Simulation summary

Q: What does r²SCAN+rVV10 give for C8H20Cl3NPd (#71)?
A: The mean net atomic charge of N from Bader analysis is -1.00 e, the mean net atomic charge of H from Bader analysis is 0.05 e, the mean net atomic charge of Pd from Bader analysis is 0.66 e, the mean net atomic charge of C from Bader analysis is 0.11 e and the mean net atomic charge of Cl from Bader analysis is -0.50 e.

Task: estimate the r2SCAN meta-GGA result for SrRh2Ga (#166).
Answer: mean net atomic charge of Sr from Bader analysis 1.30 e, mean net atomic charge of Rh from Bader analysis -0.80 e and mean net atomic charge of Ga from Bader analysis 0.29 e

Task: estimate the r2SCAN meta-GGA result for Y5RhIn4 (#123).
Answer: mean net atomic charge of Y from Bader analysis 1.43 e, mean net atomic charge of Rh from Bader analysis -1.90 e and mean net atomic charge of In from Bader analysis -1.32 e

Q: What does r²SCAN+rVV10 give for Ba4TiSb4 (#137)?
A: The mean net atomic charge of Ba from Bader analysis is 1.32 e, the mean net atomic charge of Ti from Bader analysis is 1.25 e and the mean net atomic charge of Sb from Bader analysis is -1.64 e.

Task: estimate the r2SCAN meta-GGA result for Sc4PtZn3 (#123).
Answer: mean net atomic charge of Sc from Bader analysis 1.51 e, mean net atomic charge of Pt from Bader analysis -1.95 e and mean net atomic charge of Zn from Bader analysis -1.36 e

Task: estimate the r²SCAN+U result for PbFeMo2O8 (#12).
Answer: mean net atomic charge of Pb from Bader analysis 1.55 e, mean net atomic charge of Fe from Bader analysis 1.60 e, mean net atomic charge of Mo from Bader analysis 2.75 e and mean net atomic charge of O from Bader analysis -1.08 e

Task: estimate the r2SCAN meta-GGA result for Na8As2S (#12).
Answer: mean net atomic charge of Na from Bader analysis 0.79 e, mean net atomic charge of As from Bader analysis -2.29 e and mean net atomic charge of S from Bader analysis -1.73 e

Q: What does r2SCAN meta-GGA give for CaAuGaAl (#36)?
A: The mean net atomic charge of Ca from Bader analysis is 1.37 e, the mean net atomic charge of Au from Bader analysis is -2.13 e, the mean net atomic charge of Ga from Bader analysis is -0.34 e and the mean net atomic charge of Al from Bader analysis is 1.11 e.

Task: estimate the r²SCAN+rVV10 result for Cs2MnSnSe4 (#70).
Answer: mean net atomic charge of Cs from Bader analysis 0.81 e, mean net atomic charge of Mn from Bader analysis 1.07 e, mean net atomic charge of Sn from Bader analysis 1.20 e and mean net atomic charge of Se from Bader analysis -0.97 e

Task: estimate the r2SCAN meta-GGA result for CaP (P-6m2).
Answer: mean net atomic charge of Ca from Bader analysis 1.42 e and mean net atomic charge of P from Bader analysis -1.42 e

Task: estimate the r2SCAN meta-GGA result for Ti4MoC4N (#166).
Answer: mean net atomic charge of Ti from Bader analysis 1.81 e, mean net atomic charge of Mo from Bader analysis 1.54 e, mean net atomic charge of C from Bader analysis -1.76 e and mean net atomic charge of N from Bader analysis -1.76 e

Task: estimate the r2SCAN meta-GGA result for NbNiSn (#216).
Answer: mean net atomic charge of Nb from Bader analysis 1.11 e, mean net atomic charge of Ni from Bader analysis -0.94 e and mean net atomic charge of Sn from Bader analysis -0.17 e